formula, space group, functional, plasma frequency ω_p of the free electrons [eV]
ScHf₃N₄, Pm-3m, "r²SCAN, from the optical spectrum", 8.09
Sc₃SeS₂, P-3m1, "r²SCAN, from the optical spectrum", 4.90
ThRh₂In₂, Cmc2₁, "r²SCAN, from the optical spectrum", 2.84
Cr3S4-type FeTi₂S₄, -, "r²SCAN, from the optical spectrum", 2.13